Simulation summary

monoclinic GaAl$_{2}$B$_{2}$N$_{5}$ (space group Cm), +5.4% shear strain between [001] and [010] by HSE06 hybrid DFT → mean nearest-neighbour distance 1.661 Å, shortest B–neighbor distance in the first coordination shell 1.559 Å, distance from B to its farthest first-shell neighbor 1.800 Å